DFT results

TASK on r2SCAN+rVV10 geometries gives (001)-oriented polar orthorhombic Hf₀.₅Zr₀.₅O₂ (space group Pca2_1) between short-circuited titanium-terminated TiN(111) electrodes (8 cation planes thick, ordered alloy, rock-salt TiN strained to fit the film, abrupt single-domain model, polarization counted from cubic fluorite, with Nb in place of all the outermost cations and 1/2 O added for each outermost cation at its top interface, polarized away from the top interface) (remark: not checked against measurements; the film became distorted at an interface) an E⊥ in the film (normal to the film plane, negative if opposing P) of -8.1 MV/cm.